Simulation summary

[r²SCAN] hexagonal La2Co2Cl [P-6m2]: calculated band gap = 0.00 eV
[HSE06] orthorhombic CdSnAsP [I212121]: calculated band gap = 0.69 eV
[HSE06] tetragonal CaCd2ZnSe4 [I-4]: calculated band gap = 2.32 eV
[HSE06] orthorhombic BaAsF [Cmcm]: calculated band gap = 0.00 eV
[r2SCANh] triclinic BaY2(SeO3)4 [P-1]: calculated band gap = 5.65 eV
[HSE06] rhombohedral CdGa4As4S [R3m]: calculated band gap = 1.33 eV
[HSE06] orthorhombic CuSbS [Pnma]: calculated band gap = 0.71 eV
[HSE06] monoclinic Ca2FeSbO6 [P21/m]: calculated band gap = 3.67 eV